RbO3Cl in R3m | GGA-PBEsol (remark: without LO-TO splitting) | maximum zone-center phonon frequency (no LO-TO splitting): 898 cm-1